Calculated properties

We ran DFT (PBEsol) on In1 Sn1 Sr2 in P21/m and found that its enthalpy of formation is -0.6 eV atom⁻¹.
We ran r2SCAN meta-GGA on C1 Hf6 N1 in P-31c and found that its enthalpy of formation is -0.8 eV atom⁻¹.
When Hf2 N3 V1 in P-3m1 is calculated with HSE06 hybrid DFT (remark: doubtful: it includes the strain energy of another functional's geometry), the enthalpy of formation is -1.5 eV atom⁻¹.
When B4 Mn1 in Pnnm is calculated with TPSS (remark: doubtful: it includes the strain energy of another functional's geometry), the enthalpy of formation is -0.3 eV atom⁻¹.